Simulation summary

SnMg₃SrN₄ [No. 8], (001) biaxial strain, ε = +1.5% / SevenNet-0 (machine-learned potential) / volume 14.8 Å³/atom
WFeCa₂O₆ [No. 225] / AM05 (remark: doubtful: the cells may be in different spin or electronic states, so their differences needn't come from the stated change) / volume 11.4 Å³/atom
AlZnAgSe₃ [No. 8] / r²SCAN+D3(BJ) / volume 23.6 Å³/atom
ThLaN₂I [No. 11] / PBEsol / volume 24.9 Å³/atom
ZnTa₃ [No. 223] / PBEsol / volume 16.7 Å³/atom
ordered BaS₀.₅Te₀.₅ [No. 166] / HSE06 / volume 37.9 Å³/atom
ordered Mg₀.₂₅Hg₀.₂₅Zn₀.₅S [No. 121] / PBEsol / volume 21.4 Å³/atom
SrLaAg2As2 [P-3m1] / r2SCAN / volume 24.5 Å³/atom